First-principles data

Q: What does r²SCAN with a full core hole give for an O atom (neighbours Ga at 1.82 Å (which has 4 O), Ga at 1.85 Å (4 O), In at 2.15 Å (5 O); 3.75 Å from the defect) at an O vacancy (charge +2; the missing O was bonded to 1 In, 1 Ga and 2 Zn; nearest metals Zn at 1.9 Å, Ga at 2.2 Å, In at 2.6 Å, Zn at 2.7 Å and Zn at 3.0 Å) in a-InGaZnO4 at a low density of 4.75 g/cm³ (broadening = 1 eV, energy calibrated to expt. ZnO peak) (remark: not checked against measurements; a learned potential made the glass; includes a lasting rearrangement of the glass)?
A: The O K-edge σ_abs at peak 1 of 5 is 0.90 Mb, the σ_abs at O K-edge peak 2 of 5 is 0.88 Mb, the O K-edge XANES peak cross-section (peak 3 of 5) is 0.43 Mb, the cross section at the 4th of 5 maxima in the O K-edge XANES is 0.47 Mb and the cross section at the 5th of 5 maxima in the O K-edge XANES is 0.47 Mb.

Q: What does DFT-r2SCAN give for Au on Zr's site in monoclinic ZrO2 (P21/c) (net spin 0 μB at charge -1 and 1 μB at charge -2) (remark: the host also self-traps holes; such barriers missed their lab check, and real ones can be far lower)?
A: The classical hole-capture energy barrier from the crossing of the configuration-coordinate curves, initial charge -2 is 0.62 eV and the Marcus barrier height for hole trapping at the defect with charge -2 is 0.48 eV.

Task: estimate the rev-vdW-DF2 result for an ordered monolayer of the amine C8H19N (R-NH2 → RNH2*, R = octyl) on unmodified platinum (111) (Γ = 4.28 molecules nm⁻², 2/cell).
Answer: number of gauche defects in the tails 0 per cell, mean molecule–substrate bond count 1 per molecule and mean N_ads–Pt_surf bond length 2.16 Å

Q: What does DFT-r2SCAN give for boron on the gallium sublattice at the Ga core of an undissociated 60° perfect dislocation in cubic GaAs (#216) (Burgers vector 1/2⟨110⟩, line along ⟨110⟩, glide plane (111), core structure: glide set, with a 5/7 ring and a single period, one defect per 16.0 Å of line) (remark: this method missed its lab check in Si)?
A: The binding energy to the dislocation (positive = attractive) at a Fermi level 0.16 eV above the VBM is 0.75 eV and the binding energy to the dislocation (positive = attractive) at a Fermi level 0.72 eV above the VBM is 0.75 eV.

Q: What does DFT-PBEsol give for the band of the bend of OH bonded to two Hf (the 3rd highest in wavenumber of 4 such; one mode per cell) at the reacting site after the step O-H* + RuCp2 → O-Ru(C5H5)* + CpH on hydroxylated m-HfO2(-111) with 2.3 terminal and 2.3 bridging OH groups per nm² (in-plane cell area of 1.3 nm²) (remark: such values missed their lab check in r2SCAN+rVV10; the product may have lower forms)?
A: The vibrational frequency in the harmonic approximation is 796 cm-1.

Task: estimate the ωB97M-V/SMD//B3LYP-D4 result for the aqueous-phase Si-H cleavage reaction between HF and the Si(SiH3)3-H cluster representing silicon (explicit solvation by 6 further H2O, 1 mol dm⁻³ etchant, by an associative mechanism) (remark: this method missed its lab check).
Answer: relative Gibbs energy of the pre-reactive complex (25 °C, separated reactants as zero) 24.8 kJ mol⁻¹, ΔG of the adduct intermediate with respect to the separate reactants at 25 °C 82.4 kJ mol⁻¹, ΔG(TS2, Si–H cleavage + H transfer) vs. separated reactants at 25 °C 94.9 kJ mol⁻¹ and relative free energy of the product complex (PC) at 25 °C, with the sum of the isolated reactants set to zero -22.8 kJ mol⁻¹

Task: estimate the HSE06 on r²SCAN geometries result for an O atom (bonded to 2 In and 1 Ga; 3.69 Å from the defect) at interstitial H (charge +1; as a hydroxyl; nearest metals Ga at 2.3 Å, Ga at 2.6 Å, In at 2.6 Å, In at 3.0 Å and Ga at 3.0 Å) in amorphous In-Ga-Zn oxide (In:Ga:Zn = 2:3:1) (remark: such values missed their lab check; a learned potential made the glass).
Answer: electric quadrupole coupling constant C_Q of the O-17 nucleus 5.67 MHz

Q: What does DFT-HSE06 give for the Sn-O pair (Sn_{C}–O_{C}) in diamond (C) (charge -1, spin 1/2, about C1 symmetry, nucleus: C with 4 C at 1.48 to 1.56 Å, 1.48 Å from the atom with the most spin)?
A: The ¹³C isotropic hyperfine parameter a_iso is -24.4 MHz, the dipolar part of the ¹³C hyperfine interaction, (A∥ − A_iso)/2 is 1.74 MHz, the net unpaired spin inside the atomic Voronoi polyhedron is 0.004 electrons, the PAW-sphere s spin population of the atom is -0.004 electrons and the p-projected spin magnetization within the atom's PAW sphere is -0.014 electrons.

Q: What does ωB97X-D3(BJ) give for the B(CH2)(CH3)2 + CH4 abstraction channel of the gas-phase B(CH3)3 + CH3 reaction?
A: The S(products) − S(reactants) at 298 K and 1 bar is -1.2 J/(mol K) and the reaction zero-point energy change ΔE_ZPE is 7.6 kJ mol⁻¹.

Task: estimate the DFT-r2SCAN result for cubic Al3Sc (#221) (L1₂ structure, uniaxial-stress compression along [111]).
Answer: elastic strain energy per atom under a compressive strain of 12% 188.6 meV per atom

Task: estimate the r²SCAN-D4//rev-vdW-DF2 result for solid C7H20BNSi (SMILES [BH3-][N+]1([Si](C)(C)C)CCCC1) (molecular crystal, space group P21/c, Z = 4 in the primitive cell) (remark: the same calculation in rev-vdW-DF2 missed its lab check on differences between like compounds; melting and decomposition are ignored).
Answer: log10 of the 25 °C saturation vapor pressure in Pa 1.0, log10 of the 50 °C saturation vapor pressure in Pa 2.2, log10 of the 100 °C saturation vapor pressure in Pa 4.0, log10 of the 150 °C saturation vapor pressure in Pa 5.4 and T_subl at p_sat = 1 Torr 322 K

Q: What does DFT-r2SCAN give for a V_O filled by one H in amorphous In-Ge-O, In:Ge = 5:1 (In–H–In bridge in charge state +1, bonds of 1.97 and 2.06 Å, min. H···O separation 2.67 Å) (remark: a learned potential made the glass; this method's wavenumbers just missed their lab check)?
A: The largest harmonic wavenumber of the hydrogen vibrations is 1199 cm-1 and the Bader atomic charge of H is -0.50 e.

Q: What does DFT-HSE06 give for Sn on Zn's site next to a vacancy of Zn in wurtzite ZnO (P63mc) (in its lowest form at each charge) (remark: not checked against measurements)?
A: The change in defect formation energy at +1.5% volumetric strain under hydrostatic deformation, charge state 0 is -119 meV, the ΔE_form (-2% biaxial strain, (001) plane, q = 0) is 331 meV, the ΔE_form (+2% biaxial strain, (001) plane, q = 0) is -395 meV, the ΔE_form (-1% strain, uniaxial stress ∥ [100], q = 0, most stable orientation) is 46 meV and the ΔE_form (+1% strain, uniaxial stress ∥ [100], q = 0, most stable orientation) is -59 meV.

Task: estimate the rev-vdW-DF2 result for the reaction AlCpI2* → AlCpI* + I* on Al/Cu-terminated θ-CuAl2(101) (remark: this method puts whole depositions too far uphill).
Answer: reaction energy with each species adsorbed separately 0.03 eV

Q: What does DFT-HSE06 give for K on In's site in In3AlAs4 (P-43m) (an ordered alloy) (remark: spin-orbit coupling matters here, and is left out; a charge may not be stable)?
A: The (0/−1) charge transition level above the VBM is 0.57 eV, the (0/−1) charge transition level below the CBM is 0.47 eV, the (−1/−2) charge transition level above the VBM is 0.75 eV and the (−1/−2) charge transition level below the CBM is 0.29 eV.

Q: What does r²SCAN on HSE06 geometries give for the vanadium interstitial complexed with Au at a substitutional site in Si (charge +1, spin 1/2, about C2v symmetry, nucleus: Si with 4 Si at 2.33 to 2.42 Å and 1 V at 2.47 Å, 2.47 Å from the atom with the most spin, mean of 2 alike) (remark: the ground state is unsure; may be spin-contaminated)?
A: The net unpaired spin inside the atomic Voronoi polyhedron is 0.028 electrons.